{"formula": "transition state in the aqueous cleavage of the Zr-O bond of Zr(OSiH3)2(OH)-OSiH3 (a cluster model of a silicate of Zr) by OH⁻", "case": "3 further explicit waters, etchant at 1 mol/L, hydrolysis; at this point: Zr-O breaks", "xc": "B3LYP-D4/C-PCM", "remark": "the vibrations don't confirm a saddle", "Zr–O distance to the leaving group [Å]": 3.402, "modulus of the imaginary frequency ω_i [cm-1]": 29}